{"formula": "orthorhombic ordered PbGe0.5Si2.5", "sg": "Cmm2, orthorhombic", "case": "+1.6% uniaxial deformation along [001]", "xc": "DFT (PBE)", "lattice parameter along the a axis [Å]": 8.187, "b-axis lattice constant [Å]": 8.230, "c lattice constant [Å]": 6.073, "mass density [g/cm³]": 5.093, "nearest-neighbor distance averaged over all atoms [Å]": 2.492, "minimum first-shell coordination distance d_min of Ge [Å]": 2.473}